{"compound": "spinel AlV2O4", "space_group": "#227", "system": "face: (0 0 1)", "method": "a learned potential, on slabs that it relaxed and DFT didn't", "weighted surface energy ⟨γ⟩ from the Wulff construction (slabs optimised with an ML potential, not with DFT) [J/m^2]": 2.08, "relative area of the predominant {hkl} family on the equilibrium crystal shape (ECS), from MLIP-optimized slabs without DFT reoptimization [%]": 54, "equilibrium morphology flatness from MLFF-optimised slabs without DFT re-optimisation": 1, "elongation of the Wulff construction from slabs optimized with a machine learning interatomic potential but not with DFT": 1, "equilibrium morphology sphericity (slabs optimised by ML potential, not by DFT)": 0.96, "{001} contribution to the surface area of the equilibrium crystal shape (ECS), from slabs optimized with an ML potential rather than DFT [%]": 3.9}
{"compound": "barium lanthanum oxide (BaLaO)", "space_group": "#129", "method": "a learned potential, on slabs that it relaxed and DFT didn't", "weighted surface energy ⟨γ⟩ from the Wulff construction (slabs optimised with an ML potential, not with DFT) [J/m^2]": 0.51, "relative area of the predominant {hkl} family on the equilibrium crystal shape (ECS), from MLIP-optimized slabs without DFT reoptimization [%]": 61, "equilibrium morphology flatness from MLFF-optimised slabs without DFT re-optimisation": 1.331, "elongation of the Wulff construction from slabs optimized with a machine learning interatomic potential but not with DFT": 1, "equilibrium morphology sphericity (slabs optimised by ML potential, not by DFT)": 0.92}
{"compound": "orthorhombic barium orthosilicate", "method": "a learned potential, on slabs that it relaxed and DFT didn't", "weighted surface energy ⟨γ⟩ from the Wulff construction (slabs optimised with an ML potential, not with DFT) [J/m^2]": 0.91, "relative area of the predominant {hkl} family on the equilibrium crystal shape (ECS), from MLIP-optimized slabs without DFT reoptimization [%]": 24, "equilibrium morphology flatness from MLFF-optimised slabs without DFT re-optimisation": 1.12, "elongation of the Wulff construction from slabs optimized with a machine learning interatomic potential but not with DFT": 1.014, "equilibrium morphology sphericity (slabs optimised by ML potential, not by DFT)": 0.95}
{"compound": "MgGa2SiN4", "space_group": "#31", "system": "face: (1 0 1)", "method": "a learned potential, on slabs that it relaxed and DFT didn't", "weighted surface energy ⟨γ⟩ from the Wulff construction (slabs optimised with an ML potential, not with DFT) [J/m^2]": 2.34, "relative area of the predominant {hkl} family on the equilibrium crystal shape (ECS), from MLIP-optimized slabs without DFT reoptimization [%]": 39, "equilibrium morphology flatness from MLFF-optimised slabs without DFT re-optimisation": 1.04, "elongation of the Wulff construction from slabs optimized with a machine learning interatomic potential but not with DFT": 1.43, "equilibrium morphology sphericity (slabs optimised by ML potential, not by DFT)": 0.91, "{101} contribution to the surface area of the equilibrium crystal shape (ECS), from slabs optimized with an ML potential rather than DFT [%]": 20}
{"compound": "Pr6GeN4", "space_group": "#63", "method": "a learned potential, on slabs that it relaxed and DFT didn't", "weighted surface energy ⟨γ⟩ from the Wulff construction (slabs optimised with an ML potential, not with DFT) [J/m^2]": 1.18, "relative area of the predominant {hkl} family on the equilibrium crystal shape (ECS), from MLIP-optimized slabs without DFT reoptimization [%]": 38, "equilibrium morphology flatness from MLFF-optimised slabs without DFT re-optimisation": 1.037, "elongation of the Wulff construction from slabs optimized with a machine learning interatomic potential but not with DFT": 1.14, "equilibrium morphology sphericity (slabs optimised by ML potential, not by DFT)": 0.92}
{"compound": "stannite Cu2HgGeS4", "space_group": "#121", "method": "a learned potential, on slabs that it relaxed and DFT didn't", "weighted surface energy ⟨γ⟩ from the Wulff construction (slabs optimised with an ML potential, not with DFT) [J/m^2]": 0.56, "relative area of the predominant {hkl} family on the equilibrium crystal shape (ECS), from MLIP-optimized slabs without DFT reoptimization [%]": 57, "equilibrium morphology flatness from MLFF-optimised slabs without DFT re-optimisation": 1.35, "elongation of the Wulff construction from slabs optimized with a machine learning interatomic potential but not with DFT": 1, "equilibrium morphology sphericity (slabs optimised by ML potential, not by DFT)": 0.90}
{"compound": "Y6SbSe4", "space_group": "#63", "method": "a learned potential, on slabs that it relaxed and DFT didn't", "weighted surface energy ⟨γ⟩ from the Wulff construction (slabs optimised with an ML potential, not with DFT) [J/m^2]": 0.93, "relative area of the predominant {hkl} family on the equilibrium crystal shape (ECS), from MLIP-optimized slabs without DFT reoptimization [%]": 48, "equilibrium morphology flatness from MLFF-optimised slabs without DFT re-optimisation": 1.018, "elongation of the Wulff construction from slabs optimized with a machine learning interatomic potential but not with DFT": 1.13, "equilibrium morphology sphericity (slabs optimised by ML potential, not by DFT)": 0.90}
{"compound": "Li-Tl compound Li5Tl2", "space_group": "#166", "method": "a learned potential, on slabs that it relaxed and DFT didn't", "weighted surface energy ⟨γ⟩ from the Wulff construction (slabs optimised with an ML potential, not with DFT) [J/m^2]": 0.724, "relative area of the predominant {hkl} family on the equilibrium crystal shape (ECS), from MLIP-optimized slabs without DFT reoptimization [%]": 28, "equilibrium morphology flatness from MLFF-optimised slabs without DFT re-optimisation": 1.01, "elongation of the Wulff construction from slabs optimized with a machine learning interatomic potential but not with DFT": 1, "equilibrium morphology sphericity (slabs optimised by ML potential, not by DFT)": 0.96}